First-principles data

DFT (LDA) run on Cd2ZnSeTe2 (space group Imm2, No. 44), (010)-oriented surface, 4.3 Å film finished: surface energy σ = 0.35 J m-2
PBE+D3 run on InCu3O2 (space group R-3m, No. 166), (0001)-oriented surface, 13.0 Å film (remark: doubtful: it includes the strain energy of another functional's geometry) finished: surface energy σ = 0.42 J m-2
DFT-PBEsol run on BaCu2As2 (space group I4/mmm, No. 139), (100)-oriented surface, 10.5 Å film finished: surface energy σ = 0.88 J m-2
PET-OMat-S (machine-learned potential) run on KFe2S3 (space group Cmcm, No. 63), (110)-oriented surface, 13.3 Å film finished: surface energy σ = 0.10 J m-2
DFT-PBEsol run on PtAl (space group P4/mmm, No. 123), (101)-oriented surface, 12.8 Å film (remark: doubtful: it includes the strain energy of another functional's geometry) finished: surface energy σ = 1.26 J m-2
PET-OMAD-S (machine-learned potential) run on SrPtAs (space group P63/mmc, No. 194), (11-20)-oriented surface, 8.6 Å film finished: surface energy σ = 0.98 J m-2
DFT-PBEsol run on Li2ClF (space group P4/mmm), (110) surface, 7.2 Å film (remark: doubtful: it includes the strain energy of another functional's geometry) finished: surface energy σ = -0.03 J m-2
DFT (LDA) run on PdAu (space group P4/nmm, No. 129), (100)-oriented surface, 7.2 Å film (remark: doubtful: it includes the strain energy of another functional's geometry) finished: surface energy σ = 1.95 J m-2
PBE+D3(BJ) run on In (space group Im-3m, No. 229), (111)-oriented surface, 14.3 Å film (remark: doubtful: it includes the strain energy of another functional's geometry) finished: surface energy σ = 0.54 J m-2; vs experiment: In (I4/mmm): mean surface energy = 0.63 J/m² (generally measured just below melting point)
MACE-MPA-0 (machine-learned potential) run on IrCo (space group R-3m, No. 166), (11-20)-oriented surface, 6.5 Å film finished: surface energy σ = 2.53 J m-2
SevenNet-l3i5+D3(BJ) (machine-learned potential) run on ordered Mg0.5Zn0.5O (space group P3m1, No. 156), (11-20)-oriented surface, 4.9 Å film finished: surface energy σ = 1.44 J m-2
DFT-PBEsol run on PbSiGe2 (space group R3m, No. 160), (11-20)-oriented surface, 6.2 Å film finished: surface energy σ = 0.65 J m-2